| formula | space group | functional | result |
|---|---|---|---|
| monoclinic SrCaP2O7 | C2 | DFT (r2SCAN) | ε(0) 7.8 |
| tetragonal TaSi2 | I4/mmm | r2SCAN+rVV10 | solar absorption efficiency of a flat surface 47 %; plasmonic quality factor −ε1/ε2 at 633 nm 0.00; spectral reflectance at 633 nm 48 %; T_vis (daylight, 10 nm thick film) 23 %; variation of reflectance R with polarisation at 633 nm 11 points; middle principal plasma frequency normalised by the highest 1 |